1. (001)-oriented orthorhombic chromium monoboride surface, 4.3 Å thick film: PBEsol net moment 0.3 μB/atom
2. Fe3Co2Ni7 (P2/m, No. 10): PBEsol net moment 1.3 μB/atom
3. (100)-oriented MnVO4 surface (Pmn21, No. 31), 4.3 Å thick film: WC net moment 0.7 μB/atom
4. MnBiFe2O6 (R3, No. 146): PBEsol (remark: not the ground state) net moment 1.2 μB/atom
5. Hf2VSe6 (C2/m, No. 12): LDA net moment 0.1 μB/atom
6. Cu2SiO4 (I41/amd, No. 141): vdW-DF-cx net moment 0.0 μB/atom
7. MnFeCo2 (P4mm, No. 99): LDA (remark: doubtful) net moment 0.4 μB/atom
8. TiCrN2 (P4/mmm, No. 123): PBE net moment 0.6 μB/atom